| formula | space group | system | functional | remark | result |
|---|---|---|---|---|---|
| rhombohedral Hg$_3$STe$_3$Zn | R3m, rhombohedral | Li$_\text{Zn}$, substitution level 1/4 | HSE06 | doubtful: it includes the strain energy of another functional's geometry | ΔE$_{sub}$ 0.02 eV |
| orthorhombic EuGeHgSe$_4$ | Ama2, orthorhombic | Ga$_\text{Ge}$, substitution level 1/4 | r2SCAN | - | ΔE$_{sub}$ -1.10 eV |
| monoclinic Ge$_3$HfO$_8$ | C2/m, monoclinic | neutral v$_\text{O}$ (site 3 of 3), 36-atom simulation cell | HSE06 | - | calculated widest gap in the density of states around E$_F$ 2.997 eV; calculated HOMO-LUMO energy gap ΔE$_{HL}$ 2.997 eV |
| tetragonal Bi$_2$HgSn$_2$(1 0 0) surface | P4/mbm, tetragonal | d$_{slab}$ = 4.3 Å | HSE06 | - | WF 3.98 eV |
| hexagonal AuBaSb | P6$_3$/mmc, hexagonal | neutral Au$_\text{Sb}$, 24-atom simulation cell | r2SCAN | - | mean radial displacement of the defect's first coordination shell (positive outward) 0.030 Å; largest displacement of a host atom 0.035 Å |
| Hf4InGaN2 | P-6m2 | (11-20) surface, 8.0 Å film | HISS | doubtful: it includes the strain energy of another functional's geometry | surface energy γ 2.01 J/m^2 |
| LiNbO3-type zinc metagermanate | R3c, rhombohedral | Pt$_\text{Ge}$, substitution level 1/8 | RS-DDH | - | calculated widest gap in the density of states around E$_F$ 3.846 eV; calculated HOMO-LUMO energy gap ΔE$_{HL}$ 3.846 eV |
| Hf3Zr3NbN8 | R-3m | Pb substituting for Zr, 1 in 6 | PBEsol | - | unit-cell parameter a 6.359 Å; lattice parameter c 15.86 Å; doped-site bond distance d$_{avg}$, averaged over the 6 nearest neighbours 2.449 Å; relative change in volume per atom 3.231 % |
| monoclinic Ge$_3$Se$_2$TeY$_6$ | C2/m, monoclinic | - | r2SCAN | - | D(E) averaged from about 0.4 eV below to about 0.4 eV above E$_F$ 0.185 states/eV per atom |
| monoclinic O$_8$PtS$_2$ | C2/m, monoclinic | - | AK13 | - | calculated widest gap in the density of states around E$_F$ 2.282 eV; calculated HOMO-LUMO energy gap ΔE$_{HL}$ 2.282 eV |
| tetragonal GePt$_4$Si | P4/mmm, tetragonal | neutral Pt$_\text{Ge}$, 24-atom simulation cell | LDA | - | D(E) averaged from about 0.4 eV below to about 0.4 eV above E$_F$ 0.395 states/eV per atom |
| monoclinic C$_3$Hf$_2$Ta$_2$(0 0 1) surface | C2/m, monoclinic | d$_{slab}$ = 15.9 Å | r2SCAN | - | surface energy γ 2.53 J/m^2 |
| ZrTaW4 | P63mc | - | PBEsol | - | longitudinal sound velocity v$_l$ (polycrystalline) 4.784 km/s; transverse acoustic velocity v$_T$ in polycrystalline form 2.336 km/s; θ$_D$ from the mean sound velocity 300.2 K |
| hexagonal Bi$_2$La$_6$Zn(10-10) surface | P-62m, hexagonal | d$_{slab}$ = 22.4 Å | r²SCAN+D3(BJ) | - | surface energy γ 0.97 J/m^2 |
| tetragonal O$_4$RhSb | I4$_1$md, tetragonal | neutral v$_\text{Sb}$, 24-atom simulation cell | r2SCAN | - | mean radial displacement of the defect's first coordination shell (positive outward) 0.149 Å; largest displacement of a host atom 0.251 Å |
| monoclinic Al$_3$As$_2$InP$_2$(0 1 0) surface | Cm, monoclinic | d$_{slab}$ = 8.0 Å | N12-SX | - | IP 5.82 eV |
| tetragonal Al$_2$NbTi | P4/mmm, tetragonal | Ta$_\text{Nb}$, substitution level 1/8 | rev-vdW-DF2 | - | D(E) averaged from about 0.4 eV below to about 0.4 eV above E$_F$ 0.630 states/eV per atom |
| rhombohedral Ag$_3$AlCu$_3$ | R3m, rhombohedral | Pd$_\text{Ag}$ (site 3 of 3), substitution level 1/12 | LDA | doubtful: it includes the strain energy of another functional's geometry | ΔE$_{sub}$ -0.43 eV |
| LaPdCuSn2 | P21/m | (010) surface, 6.7 Å film | AM05 | doubtful: it includes the strain energy of another functional's geometry | surface energy γ 1.23 J/m^2 |
| orthorhombic CdCl$_2$SSn | Cmcm, orthorhombic | - | r²SCAN+rVV10 | - | cell volume per atom 24.6 A^3/atom |
| monoclinic Ba$_2$NbO$_6$Tl | C2/m, monoclinic | P$_\text{O}$ (4-fold site), substitution level 1/24 | r²SCAN+D3(BJ) | - | net magnetic moment of the simulation cell (spin only) 1 μB; largest local magnetic moment (spin contribution) 0.474 μB |
| trigonal Ga$_2$Mg$_2$S$_5$ | P-3m1, trigonal | 2D form, 1-layer | r²SCAN+rVV10 | - | cleavage energy E$_{cl}$ 0.26 J/m^2 |
| rhombohedral AgAlAu$_4$Mg$_2$ | R-3m, rhombohedral | - | PET-MAD-S 1.6 (machine-learned potential) | without LO-TO splitting | highest phonon wavenumber at q = 0 (without LO–TO splitting) 260 cm^-1 |
| rhombohedral As$_2$STe$_2$ | R-3m, rhombohedral | - | rVV10 | without LO-TO splitting | highest phonon wavenumber at q = 0 (without LO–TO splitting) 213 cm^-1 |
| tetragonal CaLa$_2$N$_4$Th(1 0 0) surface | I4/mmm, tetragonal | d$_{slab}$ = 10.2 Å | HSEsol | - | calculated energy band gap 1.90 eV |
| hexagonal CuNbPt(11-20) surface | P-6m2, hexagonal | d$_{slab}$ = 8.6 Å | HSE06 | - | WF 4.66 eV |
| triclinic F$_6$Rb$_3$Rh | P-1, triclinic | neutral v$_\text{Rb}$ (6-fold site), 30-site supercell, all Δμ = 0 relative to the elemental phases | GAM | doubtful: it includes the strain energy of another functional's geometry | ΔE$_f$ 3.45 eV |
| triclinic As$_2$Pd$_8$Pt | P-1, triclinic | neutral v$_\text{Pd}$ (next to 3 As, 8 Pd and 2 Pt), 33-site supercell, all Δμ = 0 relative to the elemental phases | r²SCAN+D3(BJ) | doubtful: it includes the strain energy of another functional's geometry | ΔE$_f$ 1.17 eV |
| YZnSn | P63/mmc | Ca substituting for Y (next to 6 Zn), 1 in 12 | SevenNet-0 (machine-learned potential) | - | ΔE$_{sub}$ 0.42 eV |
| monoclinic AlN$_6$Sc$_2$Y$_3$(0 1 0) surface | C2/m, monoclinic | d$_{slab}$ = 14.7 Å | r²SCAN+rVV10 | - | surface energy γ 2.63 J/m^2 |
| monoclinic tantalum(IV) oxide(0 1 0) surface | P2$_1$/c, monoclinic | d$_{slab}$ = 9.6 Å | PBEsol | - | IP 4.54 eV |
| monoclinic Ca$_2$GeSe$_4$Sn | P2/m, monoclinic | - | PBEsol0 | - | calculated widest gap in the density of states around E$_F$ 2.128 eV; calculated HOMO-LUMO energy gap ΔE$_{HL}$ 2.128 eV |